Simulation summary

Compound	Case	Method	Remark	Result
low-density a-InGaZnO₄ (ρ = 5.24 g/cm³)	O atom (neighbours Ga at 1.85 Å (which has 4 O), Ga at 1.99 Å (5 O), In at 2.23 Å (6 O), In at 2.47 Å (5 O); 3.33 Å from the defect) at an O vacancy (charge +2; the missing O was bonded to 2 Ga and 1 Zn; nearest metals Zn at 2.3 Å, Ga at 2.5 Å, Ga at 2.7 Å, In at 3.3 Å and Ga at 3.8 Å)	r2SCAN	such values missed their lab check; a learned potential made the glass; includes a lasting rearrangement of the glass	nuclear quadrupole coupling constant C_Q of ¹⁷O -2.83 MHz; EFG tensor asymmetry 0.57
amorphous indium zinc oxide with an atomic In:Zn ratio of 1:1	O atom (bonded to 3 In and 1 Zn at 1.91 to 2.20 Å), defect-free, quenched sample 3	HSE06 on r²SCAN geometries	such values missed their lab check; a learned potential made the glass	nuclear quadrupole coupling constant C_Q of ¹⁷O -1.50 MHz